First-principles data

LAK on r2SCAN geometries predicts that a Zn atom (bonded to 4 O at 1.89 to 2.06 Å) in amorphous In-Ga-Zn-O (In:Ga:Zn = 1:3:6) (sample 5, generated by quenching, no defect introduced) (remark: such values missed their lab check; a learned potential made the glass) has a ⁶⁷Zn NMR quadrupolar coupling parameter C_Q of 25.5 MHz. LAK on r2SCAN geometries gives a Zn atom (neighbours O at 1.88, 1.89 and 1.91 Å; nearest metal Ga at 3.20 Å; 2.55 Å from the defect) at an O vacancy (charge +2; the missing O was bonded to 1 Ga and 3 Zn; nearest metals Zn at 2.3 Å, Zn at 2.4 Å, Zn at 2.6 Å, Ga at 3.0 Å and Zn at 3.4 Å) in amorphous In-Ga-Zn-O (In:Ga:Zn = 2:1:3) (remark: such values missed their lab check; a learned potential made the glass) a ⁶⁷Zn NMR quadrupolar coupling parameter C_Q of 51.4 MHz and a ηQ of 0.28. HSE06 on r2SCAN geometries predicts that a Zn atom (bonded to 5 O; 2.46 Å from the defect) at two interstitial H from a split H2 (charge 0; as one H on metal and a hydroxyl; the metals nearest to either H are Zn at 1.6 Å, Ga at 2.4 Å, Zn at 2.5 Å, Ga at 2.6 Å and Zn at 2.7 Å) in reduced-density amorphous InGaZnO₄ (ρ = 5.53 g cm⁻³) (remark: such values missed their lab check; a learned potential made the glass) has a ⁶⁷Zn NMR quadrupolar coupling parameter C_Q of -16.6 MHz. r2SCAN with semicore states gives a Zn atom (bonded to 4 O at 1.98 to 2.07 Å) in amorphous indium-zinc oxide (1:5 In:Zn) (sample 6, generated by quenching, no defect introduced) (remark: such values missed their lab check; a learned potential made the glass) a ⁶⁷Zn NMR quadrupolar coupling parameter C_Q of 21.3 MHz. LAK on r2SCAN geometries gives a Zn atom (neighbours O at 1.92, 1.94 and 2.08 Å; H at 1.59 Å; nearest metal Zn at 2.83 Å; 1.59 Å from the defect) at interstitial H (charge -1; as H on metal; nearest metals Zn at 1.6 Å, Zn at 1.8 Å, Ga at 3.1 Å, Ga at 3.1 Å and Zn at 3.3 Å) in amorphous Ga-Zn oxide (Ga:Zn = 1:1) (remark: such values missed their lab check; a learned potential made the glass; usually not the lowest form at this charge; the sign means little, as η is near 1) a ⁶⁷Zn NMR quadrupolar coupling parameter C_Q of 18.8 MHz and a ηQ of 0.90. LAK on r2SCAN geometries predicts that a Zn atom (bonded to 4 O; 2.64 Å from the defect) at an O vacancy holding one H (charge +1; as H on metal; the missing O was bonded to 1 In and 3 Zn; nearest metals Zn at 1.8 Å, In at 2.1 Å, Zn at 2.5 Å, Zn at 2.6 Å and Zn at 2.9 Å) in amorphous In-Zn oxide (In:Zn = 1:3) (remark: such values missed their lab check; a learned potential made the glass) has a ⁶⁷Zn NMR quadrupolar coupling parameter C_Q of 30.2 MHz. HSE06 on r2SCAN geometries predicts that a Zn atom (bonded to 4 O; 3.57 Å from the defect) at an O vacancy (charge 0; the missing O was bonded to 3 In; nearest metals In at 1.6 Å, In at 2.0 Å, In at 2.1 Å, Zn at 3.6 Å and Zn at 3.6 Å) in amorphous indium-zinc oxide (2:1 In:Zn) (remark: such values missed their lab check; a learned potential made the glass; the sign means little, as η is near 1) has a ⁶⁷Zn NMR quadrupolar coupling parameter C_Q of -20.6 MHz. HSE06 on r2SCAN geometries predicts that a Zn atom (bonded to 4 O; 3.83 Å from the defect) at an O vacancy (charge +2; the missing O was bonded to 1 Ga and 2 Zn; nearest metals Zn at 2.2 Å, Zn at 2.3 Å, Ga at 2.7 Å, Ga at 3.1 Å and Zn at 3.3 Å) in amorphous gallium-zinc oxide (1:5 Ga:Zn) (remark: such values missed their lab check; a learned potential made the glass; includes a lasting rearrangement of the glass) has a ⁶⁷Zn NMR quadrupolar coupling parameter C_Q of 23.7 MHz. r2SCAN with semicore states gives a Zn atom (bonded to 4 O at 1.93 to 2.00 Å) in amorphous indium-zinc oxide (1:2 In:Zn) (sample 4, generated by quenching, no defect introduced) (remark: such values missed their lab check; a learned potential made the glass) a ⁶⁷Zn NMR quadrupolar coupling parameter C_Q of -13.8 MHz. LAK on r2SCAN geometries predicts that a Zn atom (bonded to 4 O; 3.48 Å from the defect) at an O vacancy holding two H (charge 0; as one H on metal and a hydroxyl; the missing O was bonded to 2 In and 1 Ga; nearest metals Ga at 1.9 Å, In at 2.3 Å, In at 2.5 Å, Zn at 3.2 Å and Zn at 3.8 Å) in amorphous In-Ga-Zn-O (In:Ga:Zn = 5:1:6) (remark: such values missed their lab check; a learned potential made the glass; it may ionize in a larger cell) has a ⁶⁷Zn NMR quadrupolar coupling parameter C_Q of 22.3 MHz. r2SCAN predicts that a Zn atom (bonded to 4 O; 2.46 Å from the defect) at an O vacancy holding one H (charge -1; as H on metal; the missing O was bonded to 1 Ga and 2 Zn; nearest metals Zn at 1.5 Å, Ga at 1.6 Å, Zn at 1.9 Å, Ga at 3.2 Å and Zn at 3.2 Å) in amorphous gallium-zinc oxide (1:2 Ga:Zn) (remark: such values missed their lab check; a learned potential made the glass; metals trap two of the electrons, and in HSE06 such forms are almost never as stable as charge +1) has a ⁶⁷Zn NMR quadrupolar coupling parameter C_Q of 25.6 MHz and a ηQ of 0.57. LAK on r2SCAN geometries predicts that a Zn atom (bonded to 4 O; 2.57 Å from the defect) at an O vacancy (charge +2; the missing O was bonded to 2 In and 2 Zn; nearest metals In at 2.0 Å, In at 2.2 Å, Zn at 2.6 Å, Zn at 2.9 Å and Zn at 3.1 Å) in amorphous In-Ga-Zn-O (In:Ga:Zn = 3:1:1) (remark: such values missed their lab check; a learned potential made the glass; includes a lasting rearrangement of the glass) has a ⁶⁷Zn NMR quadrupolar coupling parameter C_Q of 28.2 MHz. HSE06 on r2SCAN geometries gives a Zn atom (bonded to 4 O; 3.94 Å from the defect) at an O vacancy (charge +2; the missing O was bonded to 4 Zn; nearest metals Zn at 2.2 Å, Zn at 2.5 Å, Zn at 2.6 Å, Ga at 3.3 Å and Ga at 3.6 Å) in amorphous In-Ga-Zn-O (In:Ga:Zn = 1:1:2) (remark: such values missed their lab check; a learned potential made the glass; the sign means little, as η is near 1) a ⁶⁷Zn NMR quadrupolar coupling parameter C_Q of 21.6 MHz. LAK on r2SCAN geometries gives a Zn atom (with a share of the trapped electrons; neighbours O at 2.01, 2.10 and 2.11 Å; nearest metal Ga at 2.40 Å; 1.58 Å from the defect) at an O vacancy with one H 2.5 Å away (charge -1; as H on metal; the missing O was bonded to 2 Ga and 2 Zn; the metals nearest to the vacant site are Zn at 1.6 Å, Ga at 2.1 Å, Ga at 2.2 Å, Zn at 2.4 Å and Ga at 3.6 Å) in amorphous Ga-Zn oxide (Ga:Zn = 2:1) (remark: such values missed their lab check; a learned potential made the glass; metals trap two of the electrons) a ⁶⁷Zn NMR quadrupolar coupling parameter C_Q of 24.5 MHz and a ηQ of 0.48. LAK on r2SCAN geometries gives a Zn atom (bonded to 4 O; 3.22 Å from the defect) at an O vacancy holding one H (charge -1; as H on metal; the missing O was bonded to 1 Ga and 2 Zn; nearest metals Ga at 1.6 Å, Zn at 1.7 Å, Zn at 2.3 Å, Zn at 3.1 Å and Zn at 3.2 Å) in amorphous In-Ga-Zn-O (In:Ga:Zn = 1:1:4) (remark: such values missed their lab check; a learned potential made the glass; metals trap two of the electrons, and in HSE06 such forms are almost never as stable as charge +1; the sign means little, as η is near 1) a ⁶⁷Zn NMR quadrupolar coupling parameter C_Q of 15.6 MHz. r2SCAN with semicore states gives a Zn atom (bonded to 5 O at 1.90 to 2.38 Å) in amorphous In-Ga-Zn-O (In:Ga:Zn = 1:3:2) (sample 6, generated by quenching, no defect introduced) (remark: such values missed their lab check; a learned potential made the glass) a ⁶⁷Zn NMR quadrupolar coupling parameter C_Q of -26.1 MHz. r2SCAN with semicore states predicts that a Zn atom (bonded to 4 O at 1.93 to 2.00 Å) in amorphous indium-zinc oxide (1:1 In:Zn) (sample 7, generated by quenching, no defect introduced) (remark: such values missed their lab check; a learned potential made the glass) has a ⁶⁷Zn NMR quadrupolar coupling parameter C_Q of 16.7 MHz.